Simulation summary

Formula, Space group, Theory, Formation energy [eV/atom]
Sc6SiS5, C2/m, r2SCAN meta-GGA, -1.9